Formula, Space group, System, Theory, Remark, ¹⁷⁷Hf isotropic hyperfine parameter a_iso [MHz], ¹⁷⁷Hf anisotropic hyperfine parameter b (A∥ = a + 2b) [MHz]
baddeleyite-type hafnia, -, "Sr-W pair (Sr_Hf–W_Hf), charge -1, spin 1/2, about C1 symmetry, nucleus: Hf with 7 O at 2.03 to 2.24 Å, 3.55 Å from the atom with the most spin", r2SCAN on HSE06 geometries, hardly checked against measurements for such a metal; the isotropic part lacks core polarization, 6.04, 0.37
ordered Hf0.5Zr0.5O2, No. 7, "Ta-O pair (Ta_Hf–O_i), polar orthorhombic phase, Hf and Zr in alternate (001) planes, charge -2, spin 1/2, about C1 symmetry, nucleus: Hf with 8 O at 2.10 to 2.59 Å, 3.32 Å from the atom with the most spin", PBEsol on HSE06 geometries, hardly checked against measurements for such a metal; the isotropic part lacks core polarization, -5.29, 1.64
tetragonal hafnium orthosilicate (HfSiO4), No. 141, "Al-P pair (Al_Si–P_Si), charge +1, spin 1/2, about Cs symmetry, nucleus: Hf with 8 O at 2.10 to 2.33 Å, 2.33 Å from the atom with the most spin", PBEsol on HSE06 geometries, the isotropic part lacks core polarization, -7.91, -0.37